{"compound": "VTaCSi", "space_group": "P-3m1", "system": "B dopant on a C site (B_C) (next to 6 V), 1 in 8", "method": "HSE06", "density of states within about 0.4 eV of the Fermi energy [states/eV per atom]": 0.262}
{"compound": "MgHf4S8", "space_group": "C2/m", "system": "neutral Hf vacancy (V_Hf) (site 2 of 2), 26-atom cell", "method": "HSE06", "density of states within about 0.4 eV of the Fermi energy [states/eV per atom]": 0.001}
{"compound": "Zr2Zn3Al2Sn", "space_group": "F222", "method": "OFR2", "density of states within about 0.4 eV of the Fermi energy [states/eV per atom]": 0.260}
{"compound": "Y2CuAs2", "space_group": "P63/mmc", "system": "La substituting for Y, 1 in 12", "method": "r2SCAN+SOC", "density of states within about 0.4 eV of the Fermi energy [states/eV per atom]": 0.307}
{"compound": "Si2Te3", "system": "neutral Si-on-Te antisite in a sheet, 30-atom cell", "method": "r2SCAN+SOC", "density of states within about 0.4 eV of the Fermi energy [states/eV per atom]": 0.297}
{"compound": "WTiMo2Se8", "space_group": "Pmm2", "system": "neutral Mo vacancy (V_Mo) (site 2 of 2), 24-atom cell", "method": "HSE06", "density of states within about 0.4 eV of the Fermi energy [states/eV per atom]": 0.248}
{"compound": "Ba2MgZn3Si4", "space_group": "P-4m2", "method": "r²SCAN", "density of states within about 0.4 eV of the Fermi energy [states/eV per atom]": 0.239}
{"compound": "Fe6Pt2PdNi", "space_group": "P4mm", "system": "Ru substituting for Fe (site 1 of 6), 16.7% Ru", "method": "PBEsol", "density of states within about 0.4 eV of the Fermi energy [states/eV per atom]": 0.969, "spin polarization P close to the Fermi level [%]": -29.42, "total spin moment per cell [μB]": 13.78, "largest atomic spin magnetic moment [μB]": 2.847}